formula  symmetry  system  functional  result  lab value
MnRhPdCu  Pma2, No. 28  -  r2SCAN with spin–orbit coupling  magnetic anisotropy constant 0.93 MJ/m³; magnetic anisotropy energy 0.32 meV per magnetic atom  -
SnGe  P6₃mc, No. 186  119Sn Mössbauer spectroscopy  r²SCAN  isomer shift against CaSnO3 or SnO2 (Sn) 1.87 mm/s; quadrupole splitting (Sn) -0.08 mm/s; field gradient Vzz (Sn) 1.03 ×10²¹ V/m²; field gradient's asymmetry (Sn) 0.00  -
Ca3LaSe4  I4/mmm  -  r2SCAN+rVV10  daylight through a 10 nm film 91 %; width of hyperbolic range 0.00 eV; mean interband ε2 from 800 to 2500 nm 0.52  -
wurtzite gallium arsenide  P6₃mc, No. 186  -  r2SCAN shifted to the HSE06 gap  refractive index at 589 nm (across c) 3.56; refractive index at 589 nm (along c) 3.66  GaAs (F-43m): refractive index = 3.4 (at 1360 nm), refractive index = 3.65 (at 700 nm, 300 K)